DFT results

Compound	Space group	Theory	Remark	mh* (harmonic average over directions) [m0]
sodium cadmium bromide Na2CdBr4	Cmmm, #65	LDA	doubtful	2.013
RbKCu4Cl4I2	Pm, #6	r2SCAN	doubtful	2.965